{"formula": "amorphous oxide with a metal composition of In:Ga:Zn = 1:1:4", "case": "O atom (of a hydroxyl; neighbours Ga at 1.94 Å (which has 4 O), Zn at 2.06 Å (4 O), In at 2.57 Å (6 O); H at 0.970 Å; 0.97 Å from the defect) at interstitial H (charge -1; as a hydroxyl; nearest metals Ga at 2.5 Å, Zn at 2.7 Å, In at 2.8 Å, Ga at 3.4 Å and Zn at 3.6 Å)", "xc": "r2SCAN ΔSCF", "remark": "a learned potential made the glass; metals trap two of the electrons, and in HSE06 such forms are almost never as stable as charge +1; includes a lasting rearrangement of the glass; without the cell's charged background, about 0.2 eV higher per unit of positive charge", "O 1s core-level binding energy shift relative to the O average in the defect-free film [eV]": 2.29}
{"formula": "(Al, Cl) co-doped rutile TiO₂ with 1 Al replacing Ti and 1 Cl replacing O in 8 formula units", "case": "lowest-energy ordering found, stress-free Cm structure, ideal rutile setting with a ≤ b, clamped single-domain response at 0 K", "xc": "r2SCAN+rVV10 with PBEsol's Born charges and ε∞", "remark": "this method missed its lab check; the cell is polar, so this may be a frozen ferroelectric's response; undoped rutile TiO2 comes out much too soft", "lowest principal value of the static dielectric constant κ": 31.0, "principal static dielectric constant ε2 (ε1 ≤ ε2 ≤ ε3)": 77.0, "static dielectric constant εs (largest principal component)": 81.8}
{"formula": "wurtzite GaN doped with 25% Sc on the cation sites", "case": "(0001) growth plane, +3% biaxial strain, disorder represented by a single quasi-random Ga₃₆Sc₁₂N₄₈ supercell", "xc": "r2SCAN+rVV10", "mean Ga charge state from Bader partitioning, positive for electron loss [e]": 1.64, "mean Sc charge state from Bader partitioning, positive for electron loss [e]": 1.91, "mean N charge state from Bader partitioning, positive for electron loss [e]": -1.71}
{"formula": "gas-phase dissociative electron attachment e⁻ + Si(vinyl)F2 → SiF2⁻ + C2H3", "xc": "PBE0-D3(BJ)//ωB97X-D3(BJ)", "remark": "not checked against measurements", "minimum energy thermochemically required for the reaction at 0 K [eV]": 1.77}
{"formula": "AuAl₂", "sg": "Fm3̄m, cubic", "case": "Au–vacancy pair on the Al sublattice", "xc": "PBEsol", "remark": "the same calculation in r2SCAN missed its lab check on diffusion in compounds", "barrier height for migration [eV]": 0.86, "Q (formation plus migration), stoichiometric crystal at 300 °C [eV]": 3.79}
{"formula": "the gas-phase dissociative ionization e⁻ + SnOI2 → SnOI + I⁺ + 2 e⁻", "xc": "CCSD(T)//ωB97X-D3(BJ)", "remark": "not checked against measurements", "minimum energy thermochemically required for the reaction at 0 K [eV]": 12.17}
{"formula": "an O vacancy in amorphous Ga2O3", "case": "180-atom sample no. 4", "xc": "HSE06 (relaxed in HSE06) + transition-state theory with r2SCAN prefactors", "remark": "a learned potential made the glass; not checked against measurements; corrected for the glass's own relaxation; a lower path may be missing", "log10 of the effective defect diffusivity in cm²/s at 100 °C, Fermi level at the conduction band minimum, including trapping at charge 0": -30.6, "log10 of the effective defect diffusivity in cm²/s at 200 °C, Fermi level at the conduction band minimum, including trapping at charge 0": -24.2, "log10 of the effective defect diffusivity in cm²/s at 300 °C, Fermi level at the conduction band minimum, including trapping at charge 0": -20.1, "log10 of the effective defect diffusivity in cm²/s at 400 °C, Fermi level at the conduction band minimum, including trapping at charge 0": -17.1}
{"formula": "4H-SiC", "case": "Niᵢ defect, 4H structure with 1e20 cm⁻³ charge-neutral defects, mean over crystal directions", "xc": "PBEsol (partly with r2SCAN force constants) + T-matrix and Boltzmann transport", "remark": "the same calculation in r2SCAN missed its lab check; from a small supercell, whose images affect the defect strongly", "lattice thermal conductivity reduction at 300 K [%]": 57, "excess thermal resistivity at 300 K [m K/kW]": 3.1}
{"formula": "Al(111) with 0.9 Cl/nm² on the terrace", "case": "etch step *AlCl + *Cl → AlCl2(g) (the Al is an adatom, and takes Cl from the terrace), 1.10 nm² slab cell", "xc": "RPBE//r2SCAN+rVV10", "remark": "not checked against measurements", "ΔE_rxn (to adsorbed products) [eV]": -0.26}
{"formula": "lacunar spinel GaTa₄Se₈", "case": "r2SCAN-relaxed structure", "xc": "r2SCAN + SOC + Boltzmann transport with a constant mean free path", "remark": "not checked against measurements", "transverse orbital magnetoresistance Δρ/ρ at Bλ = 100 T nm (averaged over three axes) [%]": 0.91, "transverse orbital magnetoresistance Δρ/ρ at Bλ = 1000 T nm (averaged over three axes) [%]": 32, "orbital magnetoresistance with field parallel to current (average of three axes, B times mean free path = 100 T nm) [%]": 0.32, "orbital magnetoresistance with field parallel to current (average of three axes, B times mean free path = 1000 T nm) [%]": 5.6}
{"formula": "amorphous SiO₂ with 4.1 OH/nm²", "case": "reaction O-H* + MoO2Br2 → O-MoO2Br* + HBr at a full inhibitor layer of acetic acid (bound by AcOH + OH* → C2H3O2* + H2O; 3.4 per nm²), less one molecule per cell,, in-plane cell area 1.45 nm²", "xc": "optB88-vdW//r2SCAN+rVV10", "remark": "not checked against measurements; one patch of a glass that a learned potential made; the slab has a lower form", "ΔE‡ relative to the separated reactants [eV]": -0.03, "activation barrier from the adsorbed state [eV]": 0.82, "shift of the transition-state energy by the inhibitor, inhibited less uninhibited surface, each at its best site [eV]": -0.03, "reaction energy from the separated reactants to the adsorbed products [eV]": -0.38, "net reaction energy with reactants and products at infinite separation [eV]": 0.02}
{"formula": "otherwise clean Si(001)-2×1, with its top layer of Ge", "case": "reaction SiHCl* → SiH* + Cl* (decomposition of an adsorbed fragment; the group's Cl moves to a surface Ge atom that is three or more bonds from its site) bridging neighbouring atoms of two dimers in one row (Ge and Ge), 2.36 nm² cell", "xc": "transition-state theory on rev-vdW-DF2//r2SCAN+rVV10", "remark": "r2SCAN+rVV10 missed its lab check on barriers; a state with two lone dangling bonds may have a lower, spin-polarized form", "log10(k/s⁻¹) from the start of the reaction path at 400 °C": 6.6, "log10(k/s⁻¹) from the start of the reaction path at 600 °C": 8.0, "log10(k/s⁻¹) from the start of the reaction path at 800 °C": 8.9, "log10(k/s⁻¹) from the start of the reaction path at 1000 °C": 9.6}
{"formula": "Ruddlesden-Popper Ca2TiO4", "case": "(001) film at +2% biaxial strain, space group P42/ncm", "xc": "r2SCAN+rVV10", "remark": "not checked against measurements", "strain energy with respect to the stress-free structure [meV per formula unit]": 24.7, "½(σ11 + σ22) in the film plane (positive when tensile) [GPa]": 2.0}
{"formula": "gas-phase dissociative electron attachment e⁻ + AlMe2(OiPr) → AlMe2 + OiPr⁻", "xc": "PBE0-D3(BJ)//ωB97X-D3(BJ)", "remark": "not checked against measurements", "minimum energy thermochemically required for the reaction at 0 K [eV]": 3.17}
{"formula": "initially bare Cu(111), after adsorbing 4.6 F per nm²", "case": "removal of one surface atom as CuF2(g), 0.66 nm² cell", "xc": "RPBE//r2SCAN+rVV10", "remark": "not checked against measurements; an upper bound", "energy cost of removal at the easiest site found, with any ligands abstracted from the surface [eV]": 2.68}
{"formula": "hydroxylated (0001) slab of wurtzite ZnO (bridging OH: 5.6 nm⁻²)", "case": "surface Zn atom (bonded to 4 O; 1.2 Å below the adsorbate-free surface's top heavy atom; one of 2 alike) beside the adsorbed product of the step O-H* + ZnEt2 → O-ZnEt* + C2H6, coverage 0.92 × 10¹⁴ cm⁻²", "xc": "PBEsol ΔSCF on r2SCAN+rVV10 geometries", "remark": "its lab check passed, but had no case like this; the slab has an unscreened polarization field; the slab's own field lowers the top's lines by roughly 0.2 eV against the substrate's; its calibration, in a metal, may not carry over; the product may have lower forms", "Zn 2p3/2 XPS binding energy referred to the vacuum level of the surface before adsorption and calibrated to a single measured peak [eV]": 1024.33}